Calculated properties

* w-aluminium nitride, Ta-on-Al substitution (TaAl), total magnetic moment 1 μB for q = +1 and 2 μB for q = 0: HISS + one-dimensional multiphonon theory with HSE06 coupling (remark: the carrier changes its orbital on the way; other routes probably dominate; depends on where the coupling is taken; such values missed their lab check badly, and real capture can be far faster) electron-capture cross section of the +1 charge state at 300 K, direct multiphonon process 3e-20 cm²
* rutile titanium(IV) oxide (No. 136), Tc-on-Ti substitution (TcTi), total magnetic moment 1 μB for q = +2 and 2 μB for q = +1: HSE06 + one-dimensional multiphonon theory (remark: depends on the cell's size; the host also self-traps holes; depends on where the coupling is taken; such values missed their lab check badly, and real capture can be far faster) hole-capture cross section of the +1 charge state at 300 K, direct multiphonon process 4.9e-16 cm², hole-capture cross section of the +1 charge state at 150 K, direct multiphonon process 4.2e-16 cm², hole-capture cross section of the +1 charge state at 450 K, direct multiphonon process 5.9e-16 cm², direct multiphonon rate coefficient for hole capture at T = 300 K into the defect with initial charge q = +1 3.5e-09 cm³/s, apparent activation energy Eσ for hole capture at charge +1, from the cross-section near 300 K 0.01 eV
* 4H-SiC (P63mc), C on Si's site next to a vacancy of Si, on the hexagonal site of Si and the hexagonal site of Si, net spin 1 μB at charge +1 and 0 μB at charge 0: DD-r²SCAN + one-dimensional multiphonon theory with HSE06 coupling (remark: the same atoms are lower as another defect; may be a broken-symmetry spin state; the spin is unsure; near or past the s-wave limit, so it only shows fast capture; such values missed their lab check badly, and real capture can be far faster) hole-capture cross section of the 0 charge state at 300 K, direct multiphonon process 4.3e-14 cm²